reaction Al(CH3)2Cl* → Al(CH3)Cl* + CH3* on Al-terminated γ-TiAl(110) precovered with 7.3 Br per nm², surface cell area 1.37 nm²
functional: harmonic transition-state theory on rev-vdW-DF2
remark: this method missed its lab check on clean surfaces' barriers; the surface itself rearranges; the layer has a lower arrangement that the search missed; the barrier may be too high, as the path starts above the reactants' lowest state; may include a further rebuilding of the surface; may be too fast, as any rise to the separated fragments isn't counted
log10 of the forward rate constant in s⁻¹ (200 °C): 2.3
log10 of the forward rate constant in s⁻¹ (300 °C): 3.8
log10 of the forward rate constant in s⁻¹ (400 °C): 4.9

m-zirconia, Rh-for-Zr substitution (Rh_Zr), charge +1, spin 1, about C1 symmetry, nucleus: O with 1 Rh at 2.14 Å and 3 Zr at 2.17 to 2.45 Å, 2.14 Å from the atom with the most spin
functional: r²SCAN on HSE06 geometries
quadrupole coupling eQVzz/h of ¹⁷O: -4.25 MHz
net spin on the atom (in its Voronoi cell): 0.033 electrons

pristine Si0.5Ge0.5(100) with buckled dimers in a p(2×2) arrangement, surface Si atom (bonded to 2 Si and Ge, and to C of the adsorbate; 0.7 Å below the adsorbate-free surface's top heavy atom) beside reacted Mo(CO)6 (split into C5MoO5 (on Ge and Si) and CO (on Si)), surface coverage 0.82 nm⁻²
functional: r²SCAN ΔSCF on r²SCAN+rVV10 geometries
remark: its lab check passed, but had no case like this; one random arrangement of the alloy; other products may be lower
core-level Si 2p3/2 binding energy (from the vacuum level of the adsorbate-free surface, calibrated to one measured line): 104.88 eV
core-level Si 2p3/2 binding-energy shift (relative to the substrate's own line): 0.67 eV
initial-state part of the Si 2p3/2 shift (relative to the substrate's own line): 0.39 eV
final-state (screening) part of the Si 2p3/2 shift (relative to the substrate's own line): 0.28 eV

unfunctionalized AlN(10-10), ordered monolayer of the amine C6H7N (R-NH2 → RNH2*, R = phenyl), 3.24 molecules/nm², 1 per cell
functional: r²SCAN+rVV10 on rev-vdW-DF2 geometries
remark: not checked against measurements; protons moved, so the layer isn't quite the equation's product
reaction energy per molecule (from the uncoated surface and the gas, negative if favourable): -3.40 eV

ZrO2 in the monoclinic P21/c phase, Al substituting on 3.12% of cation sites and Cl on 1.56% of anion sites, cell and ions relaxed to zero stress, single Zr31AlO63Cl SQS cell
functional: LDA
mean static permittivity (at fixed strain): 19.3
lowest principal static permittivity (at fixed strain): 16.0
middle principal static permittivity (at fixed strain): 20.2
highest principal static permittivity (at fixed strain): 21.8

ZrCl2* → ZrCl* + Cl* step on Al-terminated D0₂₃-ZrAl3(110)
functional: rev-vdW-DF2
remark: this method puts whole depositions too far uphill
reaction energy (each species adsorbed separately): 0.10 eV

amorphous gallium zinc oxide with an atomic Ga:Zn ratio of 2:1, O atom (bonded to 2 Ga and 1 Zn; 2.40 Å from the defect) at interstitial H (charge -1; as H on metal; nearest metals Ga at 1.6 Å, Ga at 2.5 Å, Zn at 2.6 Å, Ga at 2.9 Å and Ga at 3.1 Å)
functional: HSE06 on r²SCAN geometries
remark: such values missed their lab check; a learned potential made the glass; usually not the lowest form at this charge
quadrupole coupling C_Q of ¹⁷O: 5.94 MHz

gaseous ZnMeF, name: fluoro(methyl)zinc
functional: G0W0@ωB97X-D3(BJ)//ωB97X-D3(BJ)
remark: not checked against measurements
binding energy of occupied level 2 (counted from the highest, with levels of like energy grouped): 13.1 eV
binding energy of occupied level 3 (counted from the highest, with levels of like energy grouped): 13.9 eV
binding energy of occupied level 4 (counted from the highest, with levels of like energy grouped): 14.4 eV
binding energy of occupied level 5 (counted from the highest, with levels of like energy grouped): 17.8 eV
binding energy of occupied level 6 (counted from the highest, with levels of like energy grouped): 17.9 eV
binding energy of occupied level 7 (counted from the highest, with levels of like energy grouped): 22.6 eV

hafnium oxide (Pca21), polar orthorhombic structure with a > c > b, pulled along [001], all other stress components relaxed to zero
functional: r2SCAN
distance between the Hf-O neighbours that the load stretches most (at 9.1% tensile strain): 2.370 Å
distance between the Hf-O neighbours that the load stretches most (at 9.4% tensile strain): 2.392 Å
distance between the Hf-O neighbours that the load stretches most (at 9.7% tensile strain): 2.424 Å
distance between the Hf-O neighbours that the load stretches most (at 10% tensile strain): 2.463 Å

non-polar orthorhombic (Pbcn) Hf0.5Zr0.5O2 with C on 3.12% of the anion sites and compensating vacancies on 3.12% of the O sites, cell and ions relaxed to zero stress, single Hf16Zr16C2O60 SQS cell
functional: r2SCAN
remark: not checked against measurements
energy relative to the polar Pca21 phase: 129.1 meV per formula unit

aqueous cleavage of the Si-H bond of SiH(CH3)2-H (a cluster model of hydrogen-rich SiC or SiCO) by HF, extra explicit H2O: 3, etchant: 1 mol/L, pathway: direct, no adduct
functional: LC-ωPBE-D3(BJ)/SMD//B3LYP-D4
remark: this method missed its lab check; the change with temperature is unreliable
log10 of the Eyring rate per bond in s⁻¹ (80 °C, 1 mol/L of etchant): -4.5

O abstraction from HCOOH* forming CHOH* and O* on Ru(0001) functionalized with 2.5 acac per nm², 1.59 nm² cell, acac: acetylacetonate
functional: harmonic transition-state theory on r²SCAN+rVV10//rev-vdW-DF2
remark: the same calculation in rev-vdW-DF2 missed its lab check on clean surfaces' barriers
log10 of the forward rate constant in s⁻¹ (200 °C): 3.6
log10 of the forward rate constant in s⁻¹ (300 °C): 5.3
log10 of the forward rate constant in s⁻¹ (400 °C): 6.4
log10 of the backward rate constant in s⁻¹ (300 °C, per site at unit coverages): -2.2

t-ZrO2:Sr (P42/nmc) with 6.25% Sr on the cation sublattice and 3.12% charge-compensating V_O on the O sublattice, polar-phase (001) in-plane lattice, ε_∥ = 0%, this phase in its lowest-energy epitaxial orientation, single quasirandom Zr30Sr2O62 supercell
functional: r²SCAN+rVV10
remark: the tetragonal cell is distorted, and is tetragonal only on average
mean in-plane stress (positive if tensile): 0.7 GPa

H-terminated Ge(110) (apart from the reaction site), band of the antisymmetric deformation of SiH3 bonded to Ge (2 modes per cell) at the reacting site before the step SiH3* → SiH* + H2(g) (at two bonded surface atoms (Ge-SiH3 and Ge-H)), cell area 1.4 nm²
functional: r²SCAN+rVV10
remark: not checked against measurements
infrared intensity (per cell, field normal to the surface): 3.9 km/mol

wurtzite ZnO(10-10) fluorinated to 11.9 F/nm², C atom (bonded to 3 H and C; one of 2 alike) of intact adsorbed acetylacetone (enol), surface coverage 0.75 nm⁻²
functional: PBEsol ΔSCF on r²SCAN+rVV10 geometries
remark: its lab check passed, but had no case like this; the surface is metastable, as it has a lower form; at best metastable, as a reacted form is lower; a bond of the surface opens
core-level C 1s binding energy (from the vacuum level of the adsorbate-free surface, calibrated to one measured line): 291.33 eV

the aqueous oxidation of the In-P bond of In(OH)2(H2O)-PH2 (a cluster model of InP) by H2O2, 2 further explicit waters, etchant at 1 mol/L, multistep oxidation
functional: PBE0-D3(BJ)/SMD//B3LYP-D4
remark: this method missed its lab check; includes the metal's uptake of water; the metal may hold too few waters
Gibbs energy of the reactant complex relative to the separated reactants (25 °C): -14.0 kJ/mol
Gibbs energy of the first transition state relative to the separated reactants (P-O forms, O-O breaks and H transfer, 25 °C): 88.4 kJ/mol
Gibbs energy of the first intermediate relative to the separated reactants (with the bond whole and no new group other than water on the metal after the oxidant has split, 25 °C): -317.2 kJ/mol
Gibbs energy of the second intermediate relative to the separated reactants (with the bond whole and a new group other than water on the metal after the oxidant has split, 25 °C): -326.9 kJ/mol
Gibbs energy of the third transition state relative to the separated reactants (2 H transfers, 25 °C): -306.2 kJ/mol
Gibbs energy of the third intermediate relative to the separated reactants (with the bond whole and a new group other than water on the metal after the oxidant has split, 25 °C): -323.9 kJ/mol

amorphous InGaZnO4 (a-InGaZnO4), Ga atom (bonded to 4 O; 3.45 Å from the defect) at interstitial H (charge -1; as a hydroxyl; nearest metals Ga at 2.6 Å, Ga at 2.7 Å, In at 2.9 Å, Ga at 3.0 Å and Ga at 3.4 Å)
functional: r2SCAN
remark: not checked against measurements; a learned potential made the glass; metals trap two of the electrons, and in HSE06 such forms are almost never as stable as charge +1; includes a lasting rearrangement of the glass; without the cell's charged background, about 0.2 eV higher per unit of positive charge; with the core hole its sign may differ
initial-state Ga 1s binding-energy shift (relative to its element's mean in the defect-free film): 0.33 eV
initial-state Ga 1s binding-energy shift (relative to the same atom without the defect): -0.14 eV

gallium nitride (P63mc), copper on the gallium sublattice at a threading edge dislocation with b = 1/3⟨11-20⟩, Burgers vector 1/3⟨11-20⟩, line along [0001], glide plane (1-100), core structure: 5/7 ring, one defect per 10.4 Å of line
functional: dielectric-dependent r²SCAN hybrid on r²SCAN geometries
remark: the same calculation in r2SCAN missed its lab check in Si
binding energy to the dislocation (positive if they attract, Fermi level 51% of the way up the gap, charge 0 at the core and -1 in the bulk): 2.39 eV

Me-amd adsorbed on Al-terminated Ni2Al3(10-11), Me-amd: N,N'-dimethylacetamidinate
functional: optB88-vdW//rev-vdW-DF2
remark: the same calculation in rev-vdW-DF2 missed its lab check
formation energy (against CH4(g), NH3(g) and H2(g)): 1.67 eV

an extra Sn atom in amorphous In2O3, charge +4, mean over cells
functional: r2SCAN
remark: a learned potential made the glass
Bader charge of Sn (at the transition state of migration): 2.43 e
net spin moment (at the transition state of migration): 0.0 μB
distance from Sn to its nearest atom (at the transition state of migration): 1.96 Å
strain energy of the glass (at the transition state of migration): 8.48 eV

amorphous indium gallium oxide with an atomic In:Ga ratio of 2:1, In atom (bonded to 5 O; 3.15 Å from the defect) at an O vacancy (charge +2; the missing O was bonded to 2 In and 1 Ga; nearest metals In at 2.2 Å, In at 2.2 Å, Ga at 2.9 Å, In at 3.1 Å and Ga at 3.2 Å)
functional: HSE06 on r²SCAN geometries
remark: such values missed their lab check, which had only other elements; a learned potential made the glass
quadrupole coupling C_Q of ¹¹⁵In: 140 MHz

a-InGaZnO (In:Ga:Zn = 2:1:3), O atom (bonded to 2 In, 1 Ga and 1 Zn at 1.98 to 2.30 Å), sample 3, generated by quenching, no defect introduced
functional: HSE06 on r²SCAN geometries
remark: such values missed their lab check; a learned potential made the glass
quadrupole coupling C_Q of ¹⁷O: -2.77 MHz

bare Ir(111), band of the symmetric Ir-O stretch of O bonded to three Ir (one mode per cell) at the reacting site after the step MoO2Cl2 → MoOCl2* + O*, 1.0 nm² cell
functional: r²SCAN+rVV10
remark: the product may have lower forms
mean length of the stretching bonds: 2.045 Å
Cartesian force constant between the bond's two atoms (along the bond): 8.0 eV/Å²

otherwise H-passivated Si(001)-(2×1) surface, band of the antisymmetric Ge-H stretch of GeH3 bonded to Ge (2 modes per cell) at the reacting site after the step Ge2H6(g) → Ge2H5* + H* (at the two atoms of one dimer (bare Si and bare Si)), cell area 2.4 nm²
functional: PBEsol
remark: the product may have lower forms
mean length of the stretching bonds: 1.536 Å